crystal & space group & system & method & remark & result & experimental value \\
\hline
tetragonal ordered Tl$_2$Se$_{2.5}$Te$_{0.5}$ & I4/m & external pressure of 1.5 GPa & DFT (r2SCAN) & - & density of states within about 0.2 eV of the Fermi level 0.504 states/eV per atom & - \\
trigonal Ag$_2$CuAu$_3$ & P3m1 & in the Ag$_2$CuIn$_3$ lattice & DFT-PBEsol & - & density of states within about 0.2 eV of the Fermi level 0.308 states/eV per atom & - \\
Ni2CoCuIn2 & P3m1 & +3% biaxial strain in the (0001) plane & DFT-PBEsol & - & density of states within about 0.2 eV of the Fermi level 0.677 states/eV per atom; spin polarisation near the Fermi level -13.49 %; largest spin moment on one atom 0.782 μB; energy relative to the unstrained cell 21.25 meV/atom; mean in-plane stress, positive in tension 8.646 GPa & - \\
orthorhombic CoNiB$_2$ & Amm2 & - & DFT (LDA) & - & density of states within about 0.2 eV of the Fermi level 0.507 states/eV per atom; mean Fermi velocity 3.346 10⁵ m/s & - \\
orthorhombic Pd$_5$In & Cmmm & +3.6% shear, axes [010] and [100] & optPBE-vdW & - & density of states within about 0.2 eV of the Fermi level 0.897 states/eV per atom & - \\
orthorhombic NiAgCuAl & Pmmm & (001) plane strained biaxially by +1% & LAK & - & density of states within about 0.2 eV of the Fermi level 0.413 states/eV per atom; mean Fermi velocity 6.057 10⁵ m/s & - \\
hexagonal Sc$_6$PtS$_2$ & P$\bar{6}$2m & - & HISS+SOC & - & density of states within about 0.2 eV of the Fermi level 0.639 states/eV per atom & - \\
tetragonal Li$_8$Si & I4/mmm & - & DFT (r2SCAN) & doubtful: the k-mesh, or the interpolation on it, may be too coarse & density of states within about 0.2 eV of the Fermi level 0.283 states/eV per atom & - \\
orthorhombic TiV$_2$W & Immm & - & DFT (r2SCAN) & - & density of states within about 0.2 eV of the Fermi level 1.279 states/eV per atom; mean Fermi velocity 3.197 10⁵ m/s & - \\
hexagonal WRe$_2$S$_6$ & P$\bar{6}$m2 & - & BEEF-vdW & - & density of states within about 0.2 eV of the Fermi level 0.699 states/eV per atom & - \\
hexagonal TiSe$_2$ & P6$_3$mc & (0001) plane strained biaxially by -3% & HSE06+D3(BJ) & - & density of states within about 0.2 eV of the Fermi level 0.199 states/eV per atom & - \\
cubic CaAu$_4$Sn & F$\bar{4}$3m & - & MS0 & - & density of states within about 0.2 eV of the Fermi level 0.244 states/eV per atom & - \\
cubic Tl$_2$RhF$_6$ & Fm$\bar{3}$m & -3% [110] uniaxial strain, lateral dimensions fixed & DFT (r2SCAN) & doubtful & density of states within about 0.2 eV of the Fermi level 0.304 states/eV per atom & - \\
tetragonal USb$_2$ & P4/nmm & - & PBEsol+SOC & not the ground state & density of states within about 0.2 eV of the Fermi level 1.934 states/eV per atom; largest spin moment on one atom 1.331 μB; largest orbital moment on one atom, in size 2.410 μB; energy relative to the Pnma structure -46.06 meV/atom & ordered moment 1.9 μB (ZrSiS type, for U) \\
monoclinic Ir$_3$Ni$_4$ & C2/m & - & DFT (r2SCAN) & - & density of states within about 0.2 eV of the Fermi level 1.199 states/eV per atom & - \\
rhombohedral Co$_2$Se$_3$ & R$\bar{3}$ & - & MS-PBEl & - & density of states within about 0.2 eV of the Fermi level 0.272 states/eV per atom; spin polarisation near the Fermi level 26.24 %; largest spin moment on one atom 1.638 μB & - \\
rhombohedral MnFe$_2$Al$_4$ & R$\bar{3}$m & - & HISS & - & density of states within about 0.2 eV of the Fermi level 0.190 states/eV per atom; spin polarisation near the Fermi level -2.71 %; largest spin moment on one atom 3.737 μB & - \\
tetragonal Fe$_3$CoPdNi & P4mm & - & PBEsol+SOC & - & density of states within about 0.2 eV of the Fermi level 1.089 states/eV per atom; largest spin moment on one atom 2.841 μB; largest orbital moment on one atom, in size 0.070 μB & - \\
cubic TiPtNiGa & F$\bar{4}$3m & - & AM05 & - & density of states within about 0.2 eV of the Fermi level 0.809 states/eV per atom; mean Fermi velocity 2.851 10⁵ m/s & - \\
tetragonal Cu$_4$Ag & I4/m & - & DFT-PBEsol & - & density of states within about 0.2 eV of the Fermi level 0.301 states/eV per atom & - \\
tetragonal ZrMn$_2$Zn$_3$ & P4/mmm & - & DFT (r2SCAN) & not the ground state & density of states within about 0.2 eV of the Fermi level 0.505 states/eV per atom; spin polarisation near the Fermi level -14.17 %; largest spin moment on one atom 3.786 μB & - \\
CdSnS & P3m1 & - & DFT (r2SCAN) & - & density of states within about 0.2 eV of the Fermi level 0.315 states/eV per atom; mean Fermi velocity 7.378 10⁵ m/s & - \\
Mo2GaC & P-6m2 & +2.25% shear strain between [1-100] and [11-20] & MS0 & doubtful: the average over energy may be far from the value at the Fermi level itself, and can even change the other way & density of states within about 0.2 eV of the Fermi level 0.539 states/eV per atom & - \\
tetragonal Hf$_3$RuRh$_2$ & P4/mmm & - & DFT-PBEsol & - & density of states within about 0.2 eV of the Fermi level 0.747 states/eV per atom & - \\
orthorhombic Mn$_5$Fe$_3$ & Cmmm & - & DFT-PBEsol & doubtful & density of states within about 0.2 eV of the Fermi level 1.504 states/eV per atom; spin polarisation near the Fermi level -24.51 %; shear modulus (Hill average) 152.0 GPa; Young's modulus (Hill average) 372.9 GPa; Poisson's ratio (Hill average) 0.227; longitudinal speed of sound in a polycrystal 6.987 km/s & - \\
BaIrRh2In4 & R-3m & +1.5% biaxial strain in the (11-20) plane & optB88-vdW & - & density of states within about 0.2 eV of the Fermi level 0.536 states/eV per atom & - \\
orthorhombic Rh$_3$Co$_4$Ti & Pmm2 & in the Rh$_3$Co$_4$Ni lattice & DFT (r2SCAN) & doubtful & density of states within about 0.2 eV of the Fermi level 0.978 states/eV per atom; spin polarisation near the Fermi level -20.00 %; largest spin moment on one atom 1.962 μB & - \\
hexagonal InTe$_2$ & P6$_3$/mmc & - & DFT (LDA) & - & density of states within about 0.2 eV of the Fermi level 0.669 states/eV per atom & - \\
rhombohedral SrScS$_2$ & R$\bar{3}$m & - & DFT-PBEsol & - & density of states within about 0.2 eV of the Fermi level 0.419 states/eV per atom; mean Fermi velocity 5.274 10⁵ m/s; shear modulus (Hill average) 50.63 GPa; Young's modulus (Hill average) 124.9 GPa; elastic constant C11 136.8 GPa; elastic constant C12 36.97 GPa & - \\
hexagonal PtPd$_5$ & P$\bar{6}$2m & - & DFT (r2SCAN) & - & density of states within about 0.2 eV of the Fermi level 2.134 states/eV per atom & - \\
tetragonal RhNi$_2$Cu$_2$Al$_5$ & P4mm & (001) plane strained biaxially by -0.5% & DFT-PBEsol & - & density of states within about 0.2 eV of the Fermi level 0.345 states/eV per atom; energy relative to the unstrained cell 0.307 meV/atom; mean in-plane stress, positive in tension -0.856 GPa & - \\
Pt4Cu3Al & I4/mmm & +2% biaxial strain in the (001) plane & DFT (r2SCAN) & - & density of states within about 0.2 eV of the Fermi level 0.343 states/eV per atom; energy relative to the unstrained cell 3.630 meV/atom & - \\